DFT results

Compound, Symmetry, System, Method, Remark, Result
dissociative electron capture by gaseous AlH(NH3) to give Al(NH3) + H⁻, -, -, ωB97M-V//ωB97X-D3(BJ), not checked against measurements; a structure keeps a stray imaginary mode, thermochemical threshold energy at 0 K 2.38 eV
the gas-phase reaction AlMe3(AsH3) → AlMe3 + AsH3, -, -, CCSD(T)//PBE0-D3(BJ), -, bond dissociation enthalpy at 298 K 31.1 kJ/mol
"(Al, F) co-doped rutile TiO2 with 1 Al replacing Ti and 1 F replacing O in 8 formula units", -, "clamped single-domain crystal at 0 K, lowest-energy atomic arrangement found, optimized at zero stress, space group Cm, referred to ideal rutile axes a ≤ b", LDA, the same calculation in r2SCAN+rVV10 missed its lab check; undoped rutile TiO2 comes out much too soft, lowest principal static permittivity 69.2; middle principal static permittivity 94.0; highest principal static permittivity 121
"N in place of O in the a-Al2O3 stack between Mo(110) electrodes, with an added 6.2 O/nm²", -, "interface 1, a-Al2O3 side, 9.0 Å from the electrode's surface plane, site bonded to 3 Al, 8.9×10¹³ /cm²", LAK, one site in one model, charge state at the electrode's Fermi level -1 e; number of Bader electrons that the electrode gains from the defect -0.46; Bader charge of the N atom -2.43 e
hydroxylated α-quartz SiO2(0001) with 9.7 geminal silanols per nm², -, "etch step (*O)2Si(OH)2 + H2O(g) → (*O)Si(OH)3 + *OH (H2O breaking the Si-O back bond), lateral cell area of 1.44 nm²", r2SCAN+rVV10, -, zero-point correction to the activation barrier (from the adsorbed state) -0.07 eV; zero-point correction to the transition-state energy (relative to the separated reactants) 0.02 eV; zero-point correction to the adsorption energy before reaction 0.1 eV; zero-point correction to the reaction energy (from the separated reactants to the product) 0.08 eV
2H-WSe2, "P6_3/mmc, no. 194", substitutional Ta impurity at the W site (Ta_W), HSE06, this method missed its lab check, highest stable charge 0.00 e; lowest stable charge -1 e
"atomic Cl adsorbed on hydroxylated α-Al2O3(0001), with 15.3 bridging OH per nm²", -, at an adsorbate coverage of 0.73 per square nanometre, r2SCAN+rVV10, -, "shortest bond from adsorbate Cl to surface O 2.36 Å; shortest hydrogen bond (O-H···Cl, from the surface's H to the acceptor) 2.44 Å"
the gas-phase dissociation VO(OMe) → V(OMe) + O, -, -, r2SCAN-D4//ωB97X-D3(BJ), not checked against measurements, bond dissociation energy at 0 K 6.43 eV